formula	theory	remark	static dielectric constant ε0
non-crystalline Si:H (57 at.% Si and 43 at.% H, ρ = 1.790 g/cm³)	r2SCAN	a learned potential made the glass	9.03
amorphous silicon boron magnesium oxynitride (Si0.7B0.16Mg0.14O1.251N0.353)	r2SCAN	a learned potential made the glass	5.53